Simulation summary

crystal, system, method, remark, vertical photoionization energy for hole emission from charge state +1 [eV]
monoclinic HfO2, "hafnium-site palladium (PdHf), net magnetization 1 μB (q = +1), 0 μB (q = 0)", HISS, the host also self-traps holes; such values missed their lab check, 2.19